Computed values

1. SiO2 on the polar faces of 4H-SiC, C atom (bonded to 1 C at 1.47 Å and 3 Si at 1.83 to 1.92 Å; bonded to the added C; 3.4 Å into the 4H-SiC from the interface at the C face (000-1) of 4H-SiC) at interstitial C (charge -1; spin moment 1 μB; 2.2 Å into the 4H-SiC from the interface at the C face (000-1) of 4H-SiC) in a stack: r2SCAN ΔSCF on HSE06 geometries (remark: atoms' shifts narrowly missed their lab check; one small model of the interface; the mean of any spin-split line) ΔE$_{B}$(C 1s) relative to the mean E$_{B}$ inside the 4H-SiC without the defect -0.40 eV
2. amorphous indium gallium zinc oxide with an atomic ratio of In:Ga:Zn = 3:1:1, O atom (bonded to 3 In and 1 Zn; 3.79 Å from the defect) at interstitial H (charge +1; as a hydroxyl; nearest metals In at 2.4 Å, In at 2.5 Å, In at 2.6 Å, Ga at 3.1 Å and In at 3.1 Å): r2SCAN (remark: not checked against measurements; a learned potential made the glass; without the cell's charged background, about 0.2 eV higher per unit of positive charge; with the core hole its sign may differ) ΔE$_{B}$(O 1s, initial state) with respect to the pristine-film O average -0.18 eV, defect-induced initial-state shift in the O 1s binding energy of the same atom 0.14 eV
3. gaseous PEt2, name: diethylphosphorus: ωB97M-V//ωB97X-D3(BJ) phosphorus 3p content of the orbital containing the added electron in the relaxed negative ion 89 %, hydrogen 1s content of the orbital containing the added electron in the relaxed negative ion 4 %, r$_{rms}$ of the extra electron's orbital in the relaxed anion 1.9 angstrom
4. alpha-Al2O3 (space group R-3c), Ca on Al's site, charge -1: r2SCAN Ca off-site displacement Δr 0.27 angstrom